Simulation summary

With r²SCAN+rVV10, we obtain for a substrate-free Hf0.5Zr0.5O2 film 6 cation layers thick, cut parallel to the (-111) plane of the monoclinic P21/c crystal (Hf and Zr in alternate planes, with 2 H2O taken up on each face, doped with 2 Gd for Hf and 1 O vacancy per 44 Å² cell, dopants in the outermost cation layer at the face with the higher vacuum level before doping) (remark: this method missed its lab check) a seg. energy w.r.t. mid-slab (favorable if negative) of -0.953 eV per Gd.